DFT results

The 13 O atoms (those within 4 Å of the defect) at an O vacancy (charge +2; the missing O was bonded to 1 In, 2 Ga and 1 Zn; nearest metals Ga at 2.2 Å, Ga at 2.2 Å, In at 2.3 Å, Zn at 2.7 Å and In at 3.3 Å) in amorphous InGaZnO₄ (a-InGaZnO₄) was studied in DFT (r2SCAN) (remark: not checked against measurements; a learned potential made the glass; without the cell's charged background, about 0.2 eV higher per unit of positive charge), where its average initial-state O 1s core-level binding energy shift relative to the same atoms in the defect-free structure equals 0.25 eV.